Simulation summary

Compound; Space group; Case; Method; Remark; Hole mass (harmonic mean over directions) [m_e]
KBiO2; #166; at 7.5 gigapascals; r²SCAN+D3(BJ); doubtful; 1.998